First-principles data

Crystal, Space group, Case, Functional, Remark, Work function Φ [eV]
CrIr, P4/mmm, "(101) surface, 8.6 Å film", HSE06, -, 5.2
cubic MoMnAs(110) slab, "F-43m, cubic", 11.9 Å film, r²SCAN, doubtful, 4.3
hexagonal CoNiCu2(11-20) slab, "P-6m2, hexagonal", 6.2 Å film, PBEsol, -, 4.6
tetragonal MnFe7(100) slab, "I4/mmm, tetragonal", 9.9 Å film, vdW-DF2, -, 4.7
trigonal PtCu2(10-10) slab, "P-3m1, trigonal", 9.2 Å film, HSE06, -, 4.9
NiAu2Zn3, -, "thin film exposing the (101) face, about 9 Å thick (on the ordered crystal's own axes), with Ag for the outermost Au", HSE06, -, 4.0
tetragonal TaCu5(110) slab, "P4/mmm, tetragonal", 5.7 Å film, LDA, -, 4.6
tetragonal MgAgSn(110) slab, "I4/mmm, tetragonal", 9.0 Å film, N12, -, 3.7
hexagonal Sc3Ru2IrAl3(10-10) slab, "P-62m, hexagonal", 11.7 Å film, rev-vdW-DF2, -, 3.6
tetragonal VSnO4(110) slab, "I41md, tetragonal", 4.6 Å film, r²SCAN, doubtful, 5.6
EuGa2Al2, I4/mmm, "(100) surface, 8.4 Å film", HSE06, -, 3.9
trigonal HfPd3Al2(10-10) slab, "P-3m1, trigonal", 7.7 Å film, N12, -, 3.4
hexagonal Zr3IrGa5(10-10) slab, "P-62m, hexagonal", 5.7 Å film, PBEsol, -, 3.7
tetragonal V4CrIr5(110) slab, "P4/mmm, tetragonal", 7.6 Å film, r²SCAN+rVV10, -, 5.0
rhombohedral SnGe3(11-20) slab, "R-3, rhombohedral", 5.2 Å film, r²SCAN+SOC, -, 4.7
tetragonal RhCu(110) slab, "I41/amd, tetragonal", 11.7 Å film, HSE06, -, 4.6